Calculated properties

Formula; Space group; Case; Functional; Result
CoAg4Cu3; P3m1; +1.5% biaxial strain in the (10-10) plane; EAM (force field); "strain energy 3.163 meV per atom; average in-plane normal stress (+ tensile, − compressive) 2.250 GPa"
SnGe2SiO8; Cmmm, orthorhombic; +0.8% uniaxial strain parallel to [010]; MACE-MPA-0 (machine-learned potential); "strain energy 0.722 meV per atom; applied uniaxial stress (σ > 0 for tension) 2.920 GPa"
Fe6GaGe; P-6m2, hexagonal; (0001) in-plane biaxial strain of -2%; PET-OMat-S (machine-learned potential); "strain energy 10.60 meV per atom; average in-plane normal stress (+ tensile, − compressive) -7.270 GPa"
Ca6Cd2N; Fm-3m, cubic; (111) in-plane biaxial strain of -0.5%; MACE-MPA-0 (machine-learned potential); "strain energy 0.284 meV per atom; average in-plane normal stress (+ tensile, − compressive) -0.319 GPa"
MnTiVO4; Cm, monoclinic; (010) in-plane biaxial strain of -0.8%; MACE-MPA-0 (machine-learned potential); "strain energy 1.083 meV per atom; average in-plane normal stress (+ tensile, − compressive) -1.933 GPa"
BiTe; Fm-3m, cubic; (001) in-plane biaxial strain of +1.5%; PET-OMat-S (machine-learned potential); "strain energy 3.505 meV per atom; average in-plane normal stress (+ tensile, − compressive) 0.952 GPa"
Zn7HgSe7Te; P3m1, trigonal; -2% uniaxial strain parallel to [0001]; PET-OMat-S (machine-learned potential); "strain energy 2.700 meV per atom; applied uniaxial stress (σ > 0 for tension) -1.729 GPa"
Cd5S2Se3; I4/mmm; -3.6% uniaxial strain along [001], other dimensions held; PET-OMat-S (machine-learned potential); "strain energy 11.62 meV per atom; applied uniaxial stress (σ > 0 for tension) -4.905 GPa"
Mn2Al; I4/mmm; +1% biaxial strain in the (110) plane, other dimensions held; MACE-MPA-0 (machine-learned potential); "strain energy 2.536 meV per atom; average in-plane normal stress (+ tensile, − compressive) 3.338 GPa"
Al5B2P2As5; R3m, rhombohedral; (0001) in-plane biaxial strain of +3%; GFN1-xTB (tight binding); "strain energy 16.20 meV per atom; average in-plane normal stress (+ tensile, − compressive) 4.328 GPa"
Na2CaHfTe4; P2/m; +1% biaxial strain in the (010) plane; r2SCAN+D3(BJ)-ATM; "strain energy 1.252 meV per atom; average in-plane normal stress (+ tensile, − compressive) 0.662 GPa"
Co5Ge3; Cmmm; +2.4% biaxial strain in the (010) plane, other dimensions held; PET-OMat-S (machine-learned potential); "strain energy 16.88 meV per atom; average in-plane normal stress (+ tensile, − compressive) 9.050 GPa"
Mg2RhCuO6; R3, rhombohedral; uniaxial [11-20] strain of +3%, laterally clamped; r2SCAN; "strain energy 7.416 meV per atom; applied uniaxial stress (σ > 0 for tension) 8.095 GPa"
Ca2Ir4InGe3; P-4m2, tetragonal; -1.2% uniaxial strain parallel to [001]; MACE-MPA-0 (machine-learned potential); "strain energy 0.626 meV per atom; applied uniaxial stress (σ > 0 for tension) -0.857 GPa"
Ca2MgNi4Al3; P-4m2, tetragonal; +1.6% uniaxial strain parallel to [001]; PET-OMAD-S (machine-learned potential); "strain energy 0.534 meV per atom; applied uniaxial stress (σ > 0 for tension) 0.639 GPa"
Cu4P3S4; P-1, triclinic; (001) in-plane biaxial strain of -1.6%; PBEsol; "strain energy 3.103 meV per atom; average in-plane normal stress (+ tensile, − compressive) -1.663 GPa"
SrAg2SnS4; I222; -0.8% uniaxial strain along [010]; r2SCAN; "strain energy 0.152 meV per atom; applied uniaxial stress (σ > 0 for tension) -0.216 GPa"
Ag2CuInS4; I-42m, tetragonal; (001) in-plane biaxial strain of -0.8%; PBEsol; "strain energy 0.374 meV per atom; average in-plane normal stress (+ tensile, − compressive) -0.368 GPa"
GaAl5P5As; P3m1, trigonal; (0001) in-plane biaxial strain of -3.6%; GFN1-xTB (tight binding); "strain energy 29.10 meV per atom; average in-plane normal stress (+ tensile, − compressive) -6.342 GPa"
Cs2YScSe4; P-3m1; +2.4% biaxial strain in the (11-20) plane; PET-MAD-S 1.6 (machine-learned potential); "strain energy 9.366 meV per atom; average in-plane normal stress (+ tensile, − compressive) 1.881 GPa"
Sc2Bi2TeSe; P4mm, tetragonal; +2% (100) biaxial strain, out-of-plane dimension fixed; HSE03; "strain energy 8.575 meV per atom; average in-plane normal stress (+ tensile, − compressive) 2.470 GPa"
Sr3SnTe4; Pmm2; -1% uniaxial strain along [001]; PET-OMat-S (machine-learned potential); "strain energy 0.465 meV per atom; applied uniaxial stress (σ > 0 for tension) -0.390 GPa"
Cu2Al3; P-3m1; +1.6% biaxial strain in the (10-10) plane; EAM (force field); "strain energy 1.371 meV per atom; average in-plane normal stress (+ tensile, − compressive) 0.894 GPa"
Cu2CdSiSe2Te2; Fmm2; -2.25% biaxial strain in the (100) plane, other dimensions held; PBEsol; "strain energy 12.75 meV per atom; average in-plane normal stress (+ tensile, − compressive) -3.575 GPa"